{"compound": "β-Ga2O3", "space_group": "C2/m", "system": "S on O's site next to a vacancy of O, charge +2, on the O site with 4 Ga at 1.87 to 2.07 Å and the O site with 3 Ga at 1.84 to 1.94 Å", "method": "r2SCAN", "Bader charge of Ga (mean over 2 atoms 2.9 Å from the defect's centre) [e]": 1.90, "Bader charge of O (one atom 3.1 Å from the defect's centre) [e]": -1.29, "Bader charge of Ga (one atom 3.4 Å from the defect's centre, the lower in value of 2 sorts there) [e]": 1.78, "Bader charge of Ga (one atom 3.4 Å from the defect's centre, the higher in value of 2 sorts there) [e]": 1.95, "Bader charge of O (mean over 3 atoms 3.5 Å from the defect's centre) [e]": -1.28, "Bader charge of O (one atom 4.1 Å from the defect's centre) [e]": -1.28}
{"compound": "one Ga atom on free-standing monolayer 1T-PtS2 with two S vacancies, one in each face and as close as they can be", "system": "where it lands", "method": "r²SCAN+rVV10", "Bader charge of Ga [e]": 0.53, "Hirshfeld moment of Ga [μB]": 0.02, "net spin moment [μB]": 1, "shortest Ga-Pt distance [Å]": 2.72}
{"compound": "wurtzite GaN", "space_group": "P63mc", "system": "Se on N's site, charge +1, atom: Ga with 3 N at 1.91 Å and 1 Se at 2.32 Å, 2.3 Å from the defect", "method": "r2SCAN", "Bader charge of Ga (ground state) [e]": 1.51, "change in the Bader charge of Ga (from the perfect crystal) [e]": -0.10}
{"compound": "InGaZnO4", "space_group": "P2/m", "system": "interstitial O next to interstitial O, Ga and Zn ordered in rows, charge -2, on the O site with 2 Ga at 1.89 to 1.90 Å and 2 Zn at 1.99 to 2.34 Å, atom: Ga with 6 O at 1.85 to 2.25 Å, 1.9 Å from the defect", "method": "r2SCAN", "Bader charge of Ga (ground state) [e]": 1.96, "change in the Bader charge of Ga (from the perfect crystal) [e]": 0.03}